First-principles data

compound & space group & method & mean hole effective mass m$_h$* [mₑ] \\
\hline
lithium hexafluoroarsenate(V) (LiAsF$_6$) & R$\bar{3}$ & r²SCAN+rVV10, averaged at 300 K & 22.28 \\